Crystal & Symmetry & Case & Method & Remark & Result \\
\hline
Ba₂FeTaO₆ (barium iron tantalate) & P4/mmm & - & MS2 & not the ground state & electronic density of states near the Fermi level (within about 0.4 eV) 0.155 states/eV per atom; DOS spin polarization near EF -59.74 %; highest spin magnetic moment among all atomic sites 3.825 μ_B \\
ISbTe₂ & Pmma & neutral V_Sb defect, 32-atom host supercell & vdW-DF-C09 & - & electronic density of states near the Fermi level (within about 0.4 eV) 0.438 states/eV per atom \\